aqueous cleavage of the Si-Sb bond of Si(OH)3-SbH2 (a cluster model of antimony-doped silicon) by F⁻, 3 further explicit waters, etchant at 1 mol/L, associative path by ωB97M-V/SMD//B3LYP-D4 (remark: this method missed its lab check) => gas-phase electronic energy component of the Gibbs free energy of activation at 25 °C -132.1 kJ mol⁻¹, continuum solvation correction ΔΔG_solv to the free-energy barrier at 25 °C 90.3 kJ mol⁻¹, zero-point energy contribution to the Gibbs free energy of activation at 25 °C 16.7 kJ mol⁻¹, thermal correction to ΔH‡ at 25 °C (ZPE not included) -5.1 kJ mol⁻¹, contribution of the entropy of activation to ΔG‡ at 25 °C (−TΔS‡) 66.9 kJ mol⁻¹
a-InGaO (In:Ga = 3:1), O atom (bonded to 3 In; 2.69 Å from the defect) at interstitial H (charge -1; as H on metal; nearest metals In at 1.7 Å, In at 2.0 Å, In at 3.0 Å, In at 3.3 Å and In at 3.4 Å) by DFT (r2SCAN) (remark: such values missed their lab check; a learned potential made the glass; usually not the lowest form at this charge) => ¹⁷O C_Q 4.86 MHz, electric field gradient asymmetry parameter 0.38
lone Co ad-atom directly on InAs(110), with no layer in between by DFT (PBEsol) (remark: the same calculation in r2SCAN+rVV10 missed its lab check on barriers; a lower site was missed; the adatom is metastable, as it's lower once it enters or rearranges the surface; it may sink or react before it hops; it lies within the top layers, so is no ordinary adatom) => E_d (hopping, easiest direction) 0.324 eV
hydroxyl-terminated alpha-Al2O3(1-102) with 4.1 terminal and 4.1 bridging OH groups per square nanometer, O atom (in C5H7O2; bonded to C, and to Al of the surface; accepting an H bond from O; O-C 1.28 Å, O-surface Al 1.99 Å) of reacted acetylacetone (enol) (split into C5H7O2 (on Al) and H (on O)), coverage 0.82 per nm² by PBEsol ΔSCF on r2SCAN+rVV10 geometries (remark: other products may be lower) => O 1s BE (vs. E_vac of the adsorbate-free surface, one-point calibration to experiment) 537.30 eV, XPS chemical shift of O 1s from the substrate component 1.44 eV
a-InGaZnO (In:Ga:Zn = 2:1:3), O atom (bonded to 1 In and 3 Zn; 3.33 Å from the defect) at an O vacancy (charge 0; the missing O was bonded to 1 In, 1 Ga and 2 Zn; nearest metals Zn at 1.6 Å, Zn at 1.6 Å, In at 2.0 Å, Ga at 2.3 Å and Zn at 3.3 Å) by LAK on r2SCAN geometries (remark: such values missed their lab check; a learned potential made the glass) => ¹⁷O C_Q 2.81 MHz
amorphous Al2O3 on amorphous InGaZnO4, Ga atom (bonded to 3 O at 1.80 to 1.82 Å and 1 S at 2.25 Å; bonded to the added S; 1.0 Å into the amorphous InGaZnO4 from the interface) at an O vacancy with added S (charge 0; 1.6 Å into the amorphous InGaZnO4 from the interface) in a stack by PBEsol ΔSCF on HSE06 geometries (remark: atoms' shifts narrowly missed their lab check; one small model of the interface) => Ga 2p core-electron binding energy shift (ΔCEBE), zeroed at the interior average of the amorphous InGaZnO4 film without the defect -0.28 eV, Ga 2p initial-state shift with respect to the average binding energy in the interior of the amorphous InGaZnO4 without the defect -0.17 eV, core-hole screening part of the gallium 2p XPS peak shift from the mean position inside the defect-free amorphous InGaZnO4 layer -0.11 eV
the aqueous reaction HOCl + Si(GeH3)4 → HCl + Si(GeH3)3(OGeH3), undissociated molecules at 1 mol/L in pure water, no explicit solvent by r2SCAN-D4/SMD//B3LYP-D4 (remark: checked against only a few measurements) => Gibbs free energy change for the reaction at 25 °C -307.5 kJ mol⁻¹
MnP-type RhSi(011), Si termination, with H in a subsurface interstitial site, axes b < a < c, the most weakly bound atom of an adsorbed layer of 10.1 H atoms/nm² (8 per cell), with the others left on the surface, most stable site up to 2.15 Å deep by rev-vdW-DF2 => vertical position of H above the clean surface's outermost atoms -1.51 Å, H–Rh nearest-neighbour distance 1.73 Å, shortest distance from this hydrogen atom to another hydrogen atom of the layer 3.61 Å, QTAIM charge of H -0.08 e
As substitution for Si at the Si-terminated CoSi2(111) ∥ N-terminated wurtzite AlN(000-1) CSL interface, one solute atom per 1.10 nm², matched at 9:13 surface cells, rotated by 13.9°, AlN strained by 0.7% and 0.7% by RPBE (remark: the same calculation in r2SCAN missed its lab check; an idealized interface, with no sites tried inside the AlN; the conductor would break within itself first) => ΔW_sep per solute atom (Rice-Wang), solute on the CoSi2 fracture surface, negative for embrittlement -0.96 eV
elementary step NH3* → NH2* + H* on F-covered Rh(111) with 11.9 preadsorbed F atoms per nm², 1.01 nm² cell by r2SCAN+rVV10//rev-vdW-DF2 (remark: the same calculation in rev-vdW-DF2 missed its lab check on clean surfaces' barriers; the layer rearranges into a higher form than its reference, and a lower one may exist; the slab's lower magnetic state isn't used) => activation energy of the reverse reaction from the separately adsorbed products 0.54 eV
a-InGaO (In:Ga = 2:1), H atom (of a hydroxyl; nearest O at 1.022 and 1.49 Å; its O has Ga at 1.99 Å (which has 5 O), Ga at 2.01 Å (6 O), In at 2.31 Å (6 O)) at interstitial H (charge +1; as a hydroxyl; nearest metals Ga at 2.4 Å, Ga at 2.4 Å, Ga at 2.4 Å, In at 2.8 Å and In at 2.9 Å) by LAK on r2SCAN geometries (remark: such values missed their lab check, which had only other elements; a learned potential made the glass) => nuclear quadrupole coupling constant C_Q of ²H 0.137 MHz, electric field gradient asymmetry parameter 0.12
added cobalt atom in sp²-hybridized amorphous BN, charge +1, mean over cells' lowest sites by DFT (r2SCAN) (remark: this method missed its lab check; the glass is a bond-switching model) => minimum interatomic distance to Co 1.95 Å
a-InGaZnO (In:Ga:Zn = 1:1:2), O atom (bonded to 1 In, 1 Ga and 1 Zn; 3.56 Å from the defect) at two interstitial H from a split H2 (charge 0; as one H on metal and a hydroxyl; the metals nearest to either H are Zn at 1.6 Å, Zn at 2.5 Å, In at 2.6 Å, In at 2.6 Å and In at 2.8 Å) by DFT (r2SCAN) (remark: not checked against measurements; a learned potential made the glass; with the core hole its sign may differ) => O 1s BE shift (initial state only) vs. mean O BE of the defect-free film -0.63 eV, initial-state O 1s core-level shift (CLS) from the same atom's binding energy in the pristine structure 0.09 eV
GaAs(110) (clean surface), N atom (bonded to 2 C and Ti, and to Ga of the surface; one of 2 alike) of intact adsorbed Ti(NMe2)4, coverage 0.74 per nm² by PBEsol ΔSCF on r2SCAN+rVV10 geometries (remark: not checked against measurements) => N 1s core-level shift (CLS) referenced to N bonded to 2 C and Ti in a free Ti(NMe2)4 molecule 0.74 eV
GeS2 with an amorphous structure, reaction Ge-S + H2S → Ge-SH + H-S of one molecule with one Ge-S bond, at one 2.22 Å bond picked as typical, with the attacked Ge bonded to 4 S, and the leaving S to 2 Ge at an angle of 106° to the bond by r2SCAN+rVV10 (remark: barely checked against measurements; a learned potential made the glass; probably about 0.2 eV too low, to judge by coupled cluster on molecules) => transition state energy E_TS (referenced to the free gas and pristine glass) 1.00 eV, reaction barrier measured from the molecule's most stable state beside the bond 1.42 eV
wurtzite aluminium nitride, Ge–Y defect pair (Ge_Al–Y_Al), charge 0, spin 1/2, about C1 symmetry, nucleus: N with 2 Al at 1.83 to 1.84 Å, 1 Ge at 1.91 Å and 1 Y at 2.19 Å, 1.91 Å from the atom with the most spin by r2SCAN on HSE06 geometries (remark: this charge is never the stable one; in a test radical the isotropic part was over 25% off the all-electron value) => ¹⁴N Fermi contact hyperfine constant 48.3 MHz, ¹⁴N anisotropic hyperfine constant b (A∥ = a + 2b) 6.16 MHz
hafnium zirconate (#2), Cd substituting for Hf, an ordered alloy, in the growth that favours it most, with chemical potentials relative to the elements of -1.42 eV for Cd and -9.21 eV for Hf by r2SCAN with HSE06 band edges (remark: not checked against measurements) => formation energy E_f of the defect with charge 0 for a Fermi level at the top of the valence band 3.53 eV, formation energy E_f of the defect with charge -2 for a Fermi level at the top of the valence band 5.86 eV, formation energy (E_F = E_g/2) 0.48 eV
Ge•(O₂Ge) dangling bond near the Ge(001)/GeO2 boundary in interface model 2, 1.1 Å into the amorphous GeO2 from interface 1, total charge 0, reaction: Ge-H + H2O → Ge-OH + H2 by DFT (r2SCAN) (remark: one path at one site in one model; an end point may not be fully relaxed; not checked against measurements) => energy of the initial state with respect to a lone neutral passivated site and a free H2O molecule -0.18 eV, energy of the transition state with respect to a lone neutral passivated site and a free H2O molecule 1.43 eV, ΔE of the final state (reference: passivated site alone at q = 0 and free H2O) 0.15 eV
gaseous LaH(OEt)2, name: diethoxohydridolanthanum by binary-encounter-Bethe (BEB) theory on Hartree-Fock orbitals with an ωB97M-V threshold (remark: not checked against measurements) => total ionisation cross section σ_ion for 70 eV electrons 19.8 Å², total ionisation cross section σ_ion for 100 eV electrons 19.4 Å², total ionisation cross section σ_ion for 200 eV electrons 15.5 Å², total ionisation cross section σ_ion for 500 eV electrons 9.19 Å², total ionisation cross section σ_ion for 1000 eV electrons 5.59 Å²
4H-carborundum (#186), complex of vanadium substituting for Si and the C self-interstitial, 4H polytype, charge 0, spin 1/2, on the quasi-cubic site of Si, about Cs symmetry by DD-PBE0 on HSE06 geometries => summed spin population Σρ(C) 0.22 electrons, summed spin population Σρ(Si) 0.13 electrons, summed spin population Σρ(V) 0.65 electrons
amorphous In-Ga-Zn oxide (In:Ga:Zn = 5:1:6), O atom (bonded to 2 In and 2 Zn; 3.17 Å from the defect) at an O vacancy (charge 0; the missing O was bonded to 3 In and 1 Zn; nearest metals Zn at 1.6 Å, In at 2.1 Å, In at 2.3 Å, In at 2.8 Å and In at 2.9 Å) by LAK on r2SCAN geometries (remark: such values missed their lab check; a learned potential made the glass) => ¹⁷O C_Q 2.00 MHz
a-GaZnO (Ga:Zn = 1:1), Zn atom (bonded to 4 O; 3.52 Å from the defect) at an O vacancy holding one H (charge +1; as H on metal; the missing O was bonded to 2 Ga and 1 Zn; nearest metals Ga at 1.8 Å, Ga at 1.9 Å, Zn at 2.6 Å, Zn at 2.9 Å and Ga at 3.3 Å) by LAK on r2SCAN geometries (remark: such values missed their lab check; a learned potential made the glass) => zinc-67 quadrupolar coupling C_Q -17.4 MHz
a Si vacancy with added 3 H near the interface of Si3N4 on Si(001), 3.8 Å into the Si from interface 1 by TASK (remark: one site in one model; one charge is only metastable; the same calculation in HSE06 missed its lab check) => thermodynamic charge-state transition energy (+1/0) from the top of the silicon valence band -0.04 eV
gas-phase dissociation LaH(iPr)2 → LaH(iPr) + iPr by B2GP-PLYP-D3(BJ)//ωB97X-D3(BJ) (remark: not checked against measurements) => BDE(0 K) 2.52 eV
reactant complex of the gas-phase abstraction Rh(EtCp)(CO)2 + NH2 → Rh(cyclo[C(CH2CH2)CHCHCHCH])(CO)2 + NH3, doublet by PW6B95-D3(BJ)//ωB97X-D3(BJ) (remark: not checked against measurements) => enthalpy relative to the separated reactants at 298 K -14.6 kJ mol⁻¹
rhombohedral lanthanum aluminum oxide (#167), Mg substituting for Al by hybrid DFT (HSE06) (remark: a lower state may be missing; a further charge may be stable; not checked against measurements) => q_min (lowest stable charge state) -1 e
a Si vacancy with added H near the interface of amorphous SiO2 on amorphous InGaZnO4, 1.8 Å into the amorphous SiO2 from interface 1 by TASK (remark: one site in one model; a metastable level in HSE06; includes a wider rearrangement of the stack; the same calculation in HSE06 missed its lab check) => thermodynamic charge-state transition energy (0/-1) measured from the valence band top of amorphous InGaZnO4 1.12 eV
hydroxylated β-Ga2O3(010), with 5.8 terminal OH and 5.8 bridging OH per nm², Ga atom (in C2H6GaO; bonded to O and C, and to 2 O of the surface) of the adsorbed product of the step O-GaEt2* + H2O → O-GaEt(OH)* + C2H6 (earlier: GaEt3 binds at O-H and loses Et as C2H6), coverage 0.73 per nm² by PBEsol ΔSCF on r2SCAN+rVV10 geometries (remark: its lab check passed, but had no case like this; the product may have lower forms) => XPS chemical shift of Ga 2p3/2 from the substrate component 0.40 eV
Co(Me-amd)2 adsorbed on Si-terminated CoSi2(111) precovered with 2.7 N(CH3)2 per nm², 1.49 nm² cell, Me-amd: N,N'-dimethylacetamidinate by rev-vdW-DF2 (remark: this method missed its lab check on clean surfaces; an adsorbed state may be short-lived) => E_ad (negative = bound) -3.06 eV, ΔE_ads relative to the clean surface (positive = weaker adsorption) 1.04 eV
vapor-phase conversion of HfCl4 to Hf(CH3C(O)O)Cl3 by protonolysis with CH3C(O)OH (byproduct HCl) by ωB97X-D3(BJ) => distance between the newly bonded Hf and O atoms in the first product 2.14 Å, MBO of the newly formed Hf–O bond in product 1 1.16, q_Hf (Hirshfeld, product 1) 0.69 e, H-Cl distance (new bond, second product) 1.28 Å, Mayer bond index for the H-Cl bond formed in the second product 0.99
otherwise H-terminated Ge(001)-(2×1), reaction SnH3* + H* → SnH2* + H2(g) (elimination from an adsorbed fragment; the group's H leaves with the other site's H) at neighbouring atoms of two dimers in one row (Ge-SnH3 and Ge-H), 2.56 nm² cell by r2SCAN+rVV10 (remark: not checked against measurements) => activation energy E_a 1.74 eV, reverse activation energy from the adsorbed products 1.32 eV
a-InZnO (In:Zn = 1:3), In atom (with a share of the trapped electrons; neighbours O at 2.15, 2.18, 2.33 and 2.50 Å; H at 2.40 Å; nearest metal Zn at 2.94 Å; 1.75 Å from the defect) at an O vacancy holding one H (charge -1; as H on metal; the missing O was bonded to 1 In and 3 Zn; nearest metals In at 1.7 Å, Zn at 1.9 Å, Zn at 2.0 Å, Zn at 2.2 Å and Zn at 3.1 Å) by HSE06 ΔSCF on r2SCAN geometries (remark: not checked against measurements; a learned potential made the glass; it may ionize in a larger cell; metals trap two of the electrons, and in HSE06 such forms are almost never as stable as charge +1; without the cell's charged background, about 0.2 eV higher per unit of positive charge) => In 3d core-level shift (CLS) from the mean In binding energy in the pristine film -0.59 eV